Computed values

| Formula | Space group | System | Functional | Result |
|---|---|---|---|---|
| BaScAl | P4/nmm | - | HSE | lowest Γ-point phonon frequency excluding acoustic modes (imaginary reported as negative) 71.77 1/cm |
| AlB2P3 | #156 | lattice fixed to that of AlB2As3 | PET-MAD-S 1.6 (machine-learned potential) | lowest Γ-point phonon frequency excluding acoustic modes (imaginary reported as negative) 136.0 1/cm |
| SnCdPb2Te4 | #99 | under biaxial strain of -2.4% in the (110) plane | GGA-PBEsol | lowest Γ-point phonon frequency excluding acoustic modes (imaginary reported as negative) -35.12 1/cm |
| YTeF | P63mc | - | PBEsol+D3(BJ) | lowest Γ-point phonon frequency excluding acoustic modes (imaginary reported as negative) 27.73 1/cm |
| ZnCu2Sr | #166 | - | GGA-PBEsol | lowest Γ-point phonon frequency excluding acoustic modes (imaginary reported as negative) 70.42 1/cm; ρ_ab (phonon-limited, 300 K) 7.488 μΩ·cm; c-axis electron-phonon resistivity at 300 K 25.29 μΩ·cm; e-ph coupling constant 0.340; electronic mean free path ℓ at 300 K 11.65 nm |
| V4NbTi | #216 | - | GGA-PBEsol | lowest Γ-point phonon frequency excluding acoustic modes (imaginary reported as negative) 147.5 1/cm |
| Sc2InN3 | #119 | lattice fixed to that of InGa2N3 | GGA-PBEsol | lowest Γ-point phonon frequency excluding acoustic modes (imaginary reported as negative) 90.98 1/cm |
| Ga3P2As | #119 | under biaxial strain of -2% in the (001) plane | PET-OMat-S (machine-learned potential) | lowest Γ-point phonon frequency excluding acoustic modes (imaginary reported as negative) 76.61 1/cm |
| ZnSn3O4 | #6 | - | GGA-PBEsol | lowest Γ-point phonon frequency excluding acoustic modes (imaginary reported as negative) 26.80 1/cm |
| blue gold (In2Au) | - | ε_biax = +1% in the (110) plane, all other strains zero | HSE | lowest Γ-point phonon frequency excluding acoustic modes (imaginary reported as negative) 107.2 1/cm |
| TiPd2 | I4/mmm | -1% uniaxial strain along [001] | r²SCAN | lowest Γ-point phonon frequency excluding acoustic modes (imaginary reported as negative) 139.5 1/cm |
| GaAlCu4S6 | #8 | under biaxial strain of +2.4% in the (001) plane | GGA-PBEsol | lowest Γ-point phonon frequency excluding acoustic modes (imaginary reported as negative) 67.82 1/cm |